Simulation summary

When Mo3N2 (R-3m) is calculated with PBEsol, the ΔE_f is -0.5 eV per atom.
When YInAs2O8 (I-4m2) is calculated with a fit to the RPA's screening (on r2SCAN's bands), the range-separation parameter is 1.39 Å⁻¹.